DFT results

* InGa2Al3P6 (space group P-4m2, No. 115), neutral P-on-Al antisite defect (site 2 of 2), 24-atom supercell: r2SCAN mean outward shift of the defect site's first shell of neighbours 0.014 Å, largest shift of a host atom 0.042 Å
* Y4Au3Zn (space group P4/mmm), neutral Au vacancy (8-fold site), 32-atom cell: r2SCAN mean outward shift of the defect site's first shell of neighbours -0.025 Å, largest shift of a host atom 0.082 Å
* PdSnS4 (space group C2/m, No. 12), neutral S-on-Sn antisite defect, 36-atom supercell: r²SCAN+D3(BJ) mean outward shift of the defect site's first shell of neighbours -0.109 Å, largest shift of a host atom 0.117 Å
* MgCd2SeTe2 (space group Cm), neutral Se vacancy (next to 2 Cd and 2 Mg), 36-atom cell: HSE06 mean outward shift of the defect site's first shell of neighbours -0.155 Å, largest shift of a host atom 0.813 Å
* MoAl2 (space group Cmcm, No. 63), neutral Al-on-Mo antisite defect, 36-atom supercell: r2SCAN mean outward shift of the defect site's first shell of neighbours 0.021 Å, largest shift of a host atom 0.085 Å
* Pd2Ag5 (space group P-1), neutral Ag vacancy (next to 8 Ag and 4 Pd), 28-atom cell: r2SCAN mean outward shift of the defect site's first shell of neighbours -0.033 Å, largest shift of a host atom 0.084 Å
* Sc4AsTe4 (space group C2/m), neutral Te vacancy (5-fold site), 27-atom cell: r2SCAN mean outward shift of the defect site's first shell of neighbours 0.052 Å, largest shift of a host atom 0.092 Å
* SrCoZnP (space group P4/nmm, No. 129), neutral Zn-on-Co antisite defect, 32-atom supercell: r2SCAN mean outward shift of the defect site's first shell of neighbours 0.143 Å, largest shift of a host atom 0.149 Å
* Sn7SiGe8 (space group Cm), neutral Ge vacancy (site 8 of 8), 48-atom cell: r2SCAN (remark: doubtful: a label or description may not fit the structure that was computed) mean outward shift of the defect site's first shell of neighbours -0.512 Å
* MgCdZn5O7 (space group R3m, No. 160), neutral Cd-on-Zn antisite defect (site 1 of 5), 42-atom supercell: r2SCAN mean outward shift of the defect site's first shell of neighbours 0.182 Å, largest shift of a host atom 0.183 Å
* Au5Ag6Cu (space group Immm, No. 71), neutral Au vacancy (site 3 of 3), 36-atom supercell: r2SCAN mean outward shift of the defect site's first shell of neighbours -0.035 Å, largest shift of a host atom 0.125 Å
* ordered ZnSe0.6Te0.4 (space group R3m, No. 160), neutral Zn vacancy (site 5 of 5), 40-atom supercell: r2SCAN mean outward shift of the defect site's first shell of neighbours -0.104 Å, largest shift of a host atom 0.261 Å